Simulation summary

crystal & space group & system & functional & calculated direct band gap [eV] & experiment \\
\hline
Y2InAlN4 & P3m1 & - & WC & 1.184 & - \\
LiLa2CuO2S2 & P-4m2 & - & r²SCAN+D4 & 2.432 & - \\
γ-InSe & R3m & +3.38% shear strain between [1-100] and [11-20] & GW (G₀W₀@r²SCAN) & 1.421 & unstrained InSe (rhombohedral, R3m): smallest direct gap 1.35 eV \\
GaAlB3N5 & R3m & at p = 20 GPa & DD-r²SCANH+SOC & 5.658 & - \\